{"formula": "Ti6IrSi", "sg": "Pm-3", "xc": "a learned potential, on slabs that it relaxed and DFT didn't", "mean surface energy γ of the equilibrium morphology (slabs relaxed by ML force field, not by DFT) [J/m^2]": 2.31, "area fraction of the dominant facet family in the Wulff shape (MLIP-relaxed slabs, no DFT relaxation) [%]": 51, "equilibrium morphology flatness from MLFF-optimised slabs without DFT re-optimisation": 1, "elongation of the Wulff construction from slabs optimized with a machine learning interatomic potential but not with DFT": 1, "ECS sphericity from MLFF-relaxed slabs without DFT relaxation": 0.98}
{"formula": "Nb₂VO₃", "sg": "P4/mmm", "xc": "a learned potential, on slabs that it relaxed and DFT didn't", "mean surface energy γ of the equilibrium morphology (slabs relaxed by ML force field, not by DFT) [J/m^2]": 2.14, "area fraction of the dominant facet family in the Wulff shape (MLIP-relaxed slabs, no DFT relaxation) [%]": 42, "equilibrium morphology flatness from MLFF-optimised slabs without DFT re-optimisation": 1, "elongation of the Wulff construction from slabs optimized with a machine learning interatomic potential but not with DFT": 1.33, "ECS sphericity from MLFF-relaxed slabs without DFT relaxation": 0.92}
{"formula": "BaBiO₃ (barium bismuth oxide)", "sg": "P2₁/c", "xc": "a learned potential, on slabs that it relaxed and DFT didn't", "mean surface energy γ of the equilibrium morphology (slabs relaxed by ML force field, not by DFT) [J/m^2]": 0.59, "area fraction of the dominant facet family in the Wulff shape (MLIP-relaxed slabs, no DFT relaxation) [%]": 29, "equilibrium morphology flatness from MLFF-optimised slabs without DFT re-optimisation": 1.21, "elongation of the Wulff construction from slabs optimized with a machine learning interatomic potential but not with DFT": 1.01, "ECS sphericity from MLFF-relaxed slabs without DFT relaxation": 0.90}
{"formula": "NaPdF₃", "sg": "Pnma", "xc": "a learned potential, on slabs that it relaxed and DFT didn't", "mean surface energy γ of the equilibrium morphology (slabs relaxed by ML force field, not by DFT) [J/m^2]": 0.20, "area fraction of the dominant facet family in the Wulff shape (MLIP-relaxed slabs, no DFT relaxation) [%]": 58, "equilibrium morphology flatness from MLFF-optimised slabs without DFT re-optimisation": 2.61, "elongation of the Wulff construction from slabs optimized with a machine learning interatomic potential but not with DFT": 1.21, "ECS sphericity from MLFF-relaxed slabs without DFT relaxation": 0.74}
{"formula": "Mo₃Sb", "sg": "Pm3̄n", "xc": "a learned potential, on slabs that it relaxed and DFT didn't", "mean surface energy γ of the equilibrium morphology (slabs relaxed by ML force field, not by DFT) [J/m^2]": 2.31, "area fraction of the dominant facet family in the Wulff shape (MLIP-relaxed slabs, no DFT relaxation) [%]": 42, "equilibrium morphology flatness from MLFF-optimised slabs without DFT re-optimisation": 1, "elongation of the Wulff construction from slabs optimized with a machine learning interatomic potential but not with DFT": 1, "ECS sphericity from MLFF-relaxed slabs without DFT relaxation": 0.98}
{"formula": "KSc21Te32", "sg": "P2/m", "xc": "a learned potential, on slabs that it relaxed and DFT didn't", "mean surface energy γ of the equilibrium morphology (slabs relaxed by ML force field, not by DFT) [J/m^2]": 0.26, "area fraction of the dominant facet family in the Wulff shape (MLIP-relaxed slabs, no DFT relaxation) [%]": 71, "equilibrium morphology flatness from MLFF-optimised slabs without DFT re-optimisation": 4.73, "elongation of the Wulff construction from slabs optimized with a machine learning interatomic potential but not with DFT": 1.09, "ECS sphericity from MLFF-relaxed slabs without DFT relaxation": 0.61}
{"formula": "Ir₉Si₁₀", "sg": "P2₁/m", "xc": "a learned potential, on slabs that it relaxed and DFT didn't", "mean surface energy γ of the equilibrium morphology (slabs relaxed by ML force field, not by DFT) [J/m^2]": 1.58, "area fraction of the dominant facet family in the Wulff shape (MLIP-relaxed slabs, no DFT relaxation) [%]": 48, "equilibrium morphology flatness from MLFF-optimised slabs without DFT re-optimisation": 1.66, "elongation of the Wulff construction from slabs optimized with a machine learning interatomic potential but not with DFT": 1.26, "ECS sphericity from MLFF-relaxed slabs without DFT relaxation": 0.82}
{"formula": "ZrSnSeS₂", "sg": "Pnma", "xc": "a learned potential, on slabs that it relaxed and DFT didn't", "mean surface energy γ of the equilibrium morphology (slabs relaxed by ML force field, not by DFT) [J/m^2]": 0.33, "area fraction of the dominant facet family in the Wulff shape (MLIP-relaxed slabs, no DFT relaxation) [%]": 40, "equilibrium morphology flatness from MLFF-optimised slabs without DFT re-optimisation": 1.28, "elongation of the Wulff construction from slabs optimized with a machine learning interatomic potential but not with DFT": 2.34, "ECS sphericity from MLFF-relaxed slabs without DFT relaxation": 0.81}
{"formula": "trippkeite copper(II) metaarsenite", "xc": "a learned potential, on slabs that it relaxed and DFT didn't", "mean surface energy γ of the equilibrium morphology (slabs relaxed by ML force field, not by DFT) [J/m^2]": 0.34, "area fraction of the dominant facet family in the Wulff shape (MLIP-relaxed slabs, no DFT relaxation) [%]": 61, "equilibrium morphology flatness from MLFF-optimised slabs without DFT re-optimisation": 1, "elongation of the Wulff construction from slabs optimized with a machine learning interatomic potential but not with DFT": 2.75, "ECS sphericity from MLFF-relaxed slabs without DFT relaxation": 0.80}
{"formula": "Nb₅Tl₂Te₂", "sg": "P4/mmm", "xc": "a learned potential, on slabs that it relaxed and DFT didn't", "mean surface energy γ of the equilibrium morphology (slabs relaxed by ML force field, not by DFT) [J/m^2]": 0.71, "area fraction of the dominant facet family in the Wulff shape (MLIP-relaxed slabs, no DFT relaxation) [%]": 61, "equilibrium morphology flatness from MLFF-optimised slabs without DFT re-optimisation": 3.02, "elongation of the Wulff construction from slabs optimized with a machine learning interatomic potential but not with DFT": 1, "ECS sphericity from MLFF-relaxed slabs without DFT relaxation": 0.73}
{"formula": "RbAl₃Sn₂As₆", "sg": "I4̄m2", "xc": "a learned potential, on slabs that it relaxed and DFT didn't", "mean surface energy γ of the equilibrium morphology (slabs relaxed by ML force field, not by DFT) [J/m^2]": 0.57, "area fraction of the dominant facet family in the Wulff shape (MLIP-relaxed slabs, no DFT relaxation) [%]": 37, "equilibrium morphology flatness from MLFF-optimised slabs without DFT re-optimisation": 1.5, "elongation of the Wulff construction from slabs optimized with a machine learning interatomic potential but not with DFT": 1, "ECS sphericity from MLFF-relaxed slabs without DFT relaxation": 0.90}
{"formula": "Nb₄W₅", "sg": "Im3̄m", "xc": "a learned potential, on slabs that it relaxed and DFT didn't", "mean surface energy γ of the equilibrium morphology (slabs relaxed by ML force field, not by DFT) [J/m^2]": 3.26, "area fraction of the dominant facet family in the Wulff shape (MLIP-relaxed slabs, no DFT relaxation) [%]": 80, "equilibrium morphology flatness from MLFF-optimised slabs without DFT re-optimisation": 1, "elongation of the Wulff construction from slabs optimized with a machine learning interatomic potential but not with DFT": 1, "ECS sphericity from MLFF-relaxed slabs without DFT relaxation": 0.94}
{"formula": "SnGeTe2", "sg": "Pmc21", "xc": "a learned potential, on slabs that it relaxed and DFT didn't", "mean surface energy γ of the equilibrium morphology (slabs relaxed by ML force field, not by DFT) [J/m^2]": 0.37, "area fraction of the dominant facet family in the Wulff shape (MLIP-relaxed slabs, no DFT relaxation) [%]": 48, "equilibrium morphology flatness from MLFF-optimised slabs without DFT re-optimisation": 1.06, "elongation of the Wulff construction from slabs optimized with a machine learning interatomic potential but not with DFT": 1.15, "ECS sphericity from MLFF-relaxed slabs without DFT relaxation": 0.87}
{"formula": "GdRhO₃", "sg": "Pnma", "xc": "a learned potential, on slabs that it relaxed and DFT didn't", "mean surface energy γ of the equilibrium morphology (slabs relaxed by ML force field, not by DFT) [J/m^2]": 2.07, "area fraction of the dominant facet family in the Wulff shape (MLIP-relaxed slabs, no DFT relaxation) [%]": 57, "equilibrium morphology flatness from MLFF-optimised slabs without DFT re-optimisation": 1.01, "elongation of the Wulff construction from slabs optimized with a machine learning interatomic potential but not with DFT": 1.05, "ECS sphericity from MLFF-relaxed slabs without DFT relaxation": 0.93}
{"formula": "CsKMo₃O₁₀", "sg": "Pnma", "xc": "a learned potential, on slabs that it relaxed and DFT didn't", "mean surface energy γ of the equilibrium morphology (slabs relaxed by ML force field, not by DFT) [J/m^2]": 0.31, "area fraction of the dominant facet family in the Wulff shape (MLIP-relaxed slabs, no DFT relaxation) [%]": 50, "equilibrium morphology flatness from MLFF-optimised slabs without DFT re-optimisation": 1.09, "elongation of the Wulff construction from slabs optimized with a machine learning interatomic potential but not with DFT": 1.77, "ECS sphericity from MLFF-relaxed slabs without DFT relaxation": 0.88}
{"formula": "V₂Al₃C", "sg": "P6₃/mmc", "case": "face: (0 0 1)", "xc": "a learned potential, on slabs that it relaxed and DFT didn't", "mean surface energy γ of the equilibrium morphology (slabs relaxed by ML force field, not by DFT) [J/m^2]": 1.62, "area fraction of the dominant facet family in the Wulff shape (MLIP-relaxed slabs, no DFT relaxation) [%]": 38, "equilibrium morphology flatness from MLFF-optimised slabs without DFT re-optimisation": 1.4, "elongation of the Wulff construction from slabs optimized with a machine learning interatomic potential but not with DFT": 1, "ECS sphericity from MLFF-relaxed slabs without DFT relaxation": 0.87, "area fraction of {001} facets in the Wulff shape (MLIP-relaxed slabs, no DFT relaxation) [%]": 38}
{"formula": "Ca₃GaN₃", "sg": "P6₃/m", "xc": "a learned potential, on slabs that it relaxed and DFT didn't", "mean surface energy γ of the equilibrium morphology (slabs relaxed by ML force field, not by DFT) [J/m^2]": 1.06, "area fraction of the dominant facet family in the Wulff shape (MLIP-relaxed slabs, no DFT relaxation) [%]": 40, "equilibrium morphology flatness from MLFF-optimised slabs without DFT re-optimisation": 1.51, "elongation of the Wulff construction from slabs optimized with a machine learning interatomic potential but not with DFT": 1, "ECS sphericity from MLFF-relaxed slabs without DFT relaxation": 0.88}
{"formula": "CsGd₂AlTa₂O₁₀", "sg": "P2₁/c", "xc": "a learned potential, on slabs that it relaxed and DFT didn't", "mean surface energy γ of the equilibrium morphology (slabs relaxed by ML force field, not by DFT) [J/m^2]": 0.70, "area fraction of the dominant facet family in the Wulff shape (MLIP-relaxed slabs, no DFT relaxation) [%]": 65, "equilibrium morphology flatness from MLFF-optimised slabs without DFT re-optimisation": 3.48, "elongation of the Wulff construction from slabs optimized with a machine learning interatomic potential but not with DFT": 1.02, "ECS sphericity from MLFF-relaxed slabs without DFT relaxation": 0.70}
{"formula": "AlB2-type chromium diboride", "sg": "P6/mmm", "xc": "a learned potential, on slabs that it relaxed and DFT didn't", "mean surface energy γ of the equilibrium morphology (slabs relaxed by ML force field, not by DFT) [J/m^2]": 2.06, "area fraction of the dominant facet family in the Wulff shape (MLIP-relaxed slabs, no DFT relaxation) [%]": 82, "equilibrium morphology flatness from MLFF-optimised slabs without DFT re-optimisation": 1.09, "elongation of the Wulff construction from slabs optimized with a machine learning interatomic potential but not with DFT": 1, "ECS sphericity from MLFF-relaxed slabs without DFT relaxation": 0.89}
{"formula": "LaSi (lanthanum monosilicide)", "sg": "Cmcm", "xc": "a learned potential, on slabs that it relaxed and DFT didn't", "mean surface energy γ of the equilibrium morphology (slabs relaxed by ML force field, not by DFT) [J/m^2]": 1.16, "area fraction of the dominant facet family in the Wulff shape (MLIP-relaxed slabs, no DFT relaxation) [%]": 27, "equilibrium morphology flatness from MLFF-optimised slabs without DFT re-optimisation": 1.02, "elongation of the Wulff construction from slabs optimized with a machine learning interatomic potential but not with DFT": 1.31, "ECS sphericity from MLFF-relaxed slabs without DFT relaxation": 0.95}
{"formula": "Pr₂O₂Te (praseodymium oxytelluride)", "sg": "I4/mmm", "xc": "a learned potential, on slabs that it relaxed and DFT didn't", "mean surface energy γ of the equilibrium morphology (slabs relaxed by ML force field, not by DFT) [J/m^2]": 0.92, "area fraction of the dominant facet family in the Wulff shape (MLIP-relaxed slabs, no DFT relaxation) [%]": 71, "equilibrium morphology flatness from MLFF-optimised slabs without DFT re-optimisation": 1.36, "elongation of the Wulff construction from slabs optimized with a machine learning interatomic potential but not with DFT": 1, "ECS sphericity from MLFF-relaxed slabs without DFT relaxation": 0.89}
{"formula": "AlVMoO7", "sg": "P-1", "xc": "a learned potential, on slabs that it relaxed and DFT didn't", "mean surface energy γ of the equilibrium morphology (slabs relaxed by ML force field, not by DFT) [J/m^2]": 0.54, "area fraction of the dominant facet family in the Wulff shape (MLIP-relaxed slabs, no DFT relaxation) [%]": 39, "equilibrium morphology flatness from MLFF-optimised slabs without DFT re-optimisation": 1.48, "elongation of the Wulff construction from slabs optimized with a machine learning interatomic potential but not with DFT": 1.24, "ECS sphericity from MLFF-relaxed slabs without DFT relaxation": 0.84}
{"formula": "CsZr₂BTe₂", "sg": "P3̄m1", "xc": "a learned potential, on slabs that it relaxed and DFT didn't", "mean surface energy γ of the equilibrium morphology (slabs relaxed by ML force field, not by DFT) [J/m^2]": 0.48, "area fraction of the dominant facet family in the Wulff shape (MLIP-relaxed slabs, no DFT relaxation) [%]": 38, "equilibrium morphology flatness from MLFF-optimised slabs without DFT re-optimisation": 1, "elongation of the Wulff construction from slabs optimized with a machine learning interatomic potential but not with DFT": 1.06, "ECS sphericity from MLFF-relaxed slabs without DFT relaxation": 0.91}
{"formula": "Mn₄BBi₂", "sg": "I4/mcm", "xc": "a learned potential, on slabs that it relaxed and DFT didn't", "mean surface energy γ of the equilibrium morphology (slabs relaxed by ML force field, not by DFT) [J/m^2]": 0.84, "area fraction of the dominant facet family in the Wulff shape (MLIP-relaxed slabs, no DFT relaxation) [%]": 61, "equilibrium morphology flatness from MLFF-optimised slabs without DFT re-optimisation": 1, "elongation of the Wulff construction from slabs optimized with a machine learning interatomic potential but not with DFT": 1.49, "ECS sphericity from MLFF-relaxed slabs without DFT relaxation": 0.88}
{"formula": "CaFe4B4", "sg": "P42/n", "xc": "a learned potential, on slabs that it relaxed and DFT didn't", "mean surface energy γ of the equilibrium morphology (slabs relaxed by ML force field, not by DFT) [J/m^2]": 2.48, "area fraction of the dominant facet family in the Wulff shape (MLIP-relaxed slabs, no DFT relaxation) [%]": 22, "equilibrium morphology flatness from MLFF-optimised slabs without DFT re-optimisation": 1, "elongation of the Wulff construction from slabs optimized with a machine learning interatomic potential but not with DFT": 1.36, "ECS sphericity from MLFF-relaxed slabs without DFT relaxation": 0.95}
{"formula": "Zr3C2Sb", "sg": "P63/mmc", "xc": "a learned potential, on slabs that it relaxed and DFT didn't", "mean surface energy γ of the equilibrium morphology (slabs relaxed by ML force field, not by DFT) [J/m^2]": 1.95, "area fraction of the dominant facet family in the Wulff shape (MLIP-relaxed slabs, no DFT relaxation) [%]": 51, "equilibrium morphology flatness from MLFF-optimised slabs without DFT re-optimisation": 1.13, "elongation of the Wulff construction from slabs optimized with a machine learning interatomic potential but not with DFT": 1, "ECS sphericity from MLFF-relaxed slabs without DFT relaxation": 0.92}
{"formula": "LiBSe₂", "sg": "P4̄m2", "case": "face: (0 0 1)", "xc": "a learned potential, on slabs that it relaxed and DFT didn't", "mean surface energy γ of the equilibrium morphology (slabs relaxed by ML force field, not by DFT) [J/m^2]": 0.24, "area fraction of the dominant facet family in the Wulff shape (MLIP-relaxed slabs, no DFT relaxation) [%]": 58, "equilibrium morphology flatness from MLFF-optimised slabs without DFT re-optimisation": 1, "elongation of the Wulff construction from slabs optimized with a machine learning interatomic potential but not with DFT": 1.3, "ECS sphericity from MLFF-relaxed slabs without DFT relaxation": 0.91, "area fraction of {001} facets in the Wulff shape (MLIP-relaxed slabs, no DFT relaxation) [%]": 0.00}
{"formula": "ZnNi12O6(OH)10F4", "sg": "C2/m", "case": "face: (3 1 2)", "xc": "a learned potential, on slabs that it relaxed and DFT didn't", "mean surface energy γ of the equilibrium morphology (slabs relaxed by ML force field, not by DFT) [J/m^2]": 0.58, "area fraction of the dominant facet family in the Wulff shape (MLIP-relaxed slabs, no DFT relaxation) [%]": 27, "equilibrium morphology flatness from MLFF-optimised slabs without DFT re-optimisation": 1.06, "elongation of the Wulff construction from slabs optimized with a machine learning interatomic potential but not with DFT": 2.05, "ECS sphericity from MLFF-relaxed slabs without DFT relaxation": 0.84, "area fraction of {312} facets in the Wulff shape (MLIP-relaxed slabs, no DFT relaxation) [%]": 22}
{"formula": "K₂O₂ (dipotassium peroxide)", "sg": "P6̄2m", "xc": "a learned potential, on slabs that it relaxed and DFT didn't", "mean surface energy γ of the equilibrium morphology (slabs relaxed by ML force field, not by DFT) [J/m^2]": 0.47, "area fraction of the dominant facet family in the Wulff shape (MLIP-relaxed slabs, no DFT relaxation) [%]": 51, "equilibrium morphology flatness from MLFF-optimised slabs without DFT re-optimisation": 1, "elongation of the Wulff construction from slabs optimized with a machine learning interatomic potential but not with DFT": 1.05, "ECS sphericity from MLFF-relaxed slabs without DFT relaxation": 0.94}
{"formula": "LiCu4Sb", "sg": "F-43m", "case": "face: (1 0 0)", "xc": "a learned potential, on slabs that it relaxed and DFT didn't", "mean surface energy γ of the equilibrium morphology (slabs relaxed by ML force field, not by DFT) [J/m^2]": 1.32, "area fraction of the dominant facet family in the Wulff shape (MLIP-relaxed slabs, no DFT relaxation) [%]": 25, "equilibrium morphology flatness from MLFF-optimised slabs without DFT re-optimisation": 1, "elongation of the Wulff construction from slabs optimized with a machine learning interatomic potential but not with DFT": 1, "ECS sphericity from MLFF-relaxed slabs without DFT relaxation": 0.98, "area fraction of {100} facets in the Wulff shape (MLIP-relaxed slabs, no DFT relaxation) [%]": 20}
{"formula": "monoclinic Sr₂CaWO₆", "xc": "a learned potential, on slabs that it relaxed and DFT didn't", "mean surface energy γ of the equilibrium morphology (slabs relaxed by ML force field, not by DFT) [J/m^2]": 1.28, "area fraction of the dominant facet family in the Wulff shape (MLIP-relaxed slabs, no DFT relaxation) [%]": 21, "equilibrium morphology flatness from MLFF-optimised slabs without DFT re-optimisation": 1.02, "elongation of the Wulff construction from slabs optimized with a machine learning interatomic potential but not with DFT": 1.01, "ECS sphericity from MLFF-relaxed slabs without DFT relaxation": 0.96}
{"formula": "BaHf₆Ta₂Sb₄S₂₄", "sg": "P1̄", "xc": "a learned potential, on slabs that it relaxed and DFT didn't", "mean surface energy γ of the equilibrium morphology (slabs relaxed by ML force field, not by DFT) [J/m^2]": 0.32, "area fraction of the dominant facet family in the Wulff shape (MLIP-relaxed slabs, no DFT relaxation) [%]": 47, "equilibrium morphology flatness from MLFF-optimised slabs without DFT re-optimisation": 1.84, "elongation of the Wulff construction from slabs optimized with a machine learning interatomic potential but not with DFT": 2.02, "ECS sphericity from MLFF-relaxed slabs without DFT relaxation": 0.75}